First-principles data

formula  case  functional  remark  XPS binding-energy shift of Pt 4f referenced to the average line in the electrode's interior [eV]
amorphous HfO₂ MIM capacitor with Pt(111) electrodes  Pt atom (bonded to 9 Pt at 2.69 to 2.92 Å and 2 Hf at 2.98 to 3.46 Å; in the electrode's outer plane) in a stack  r2SCAN ΔSCF  atoms' shifts narrowly missed their lab check; one small model of the interface; the stack has a lower, rebuilt form  -0.11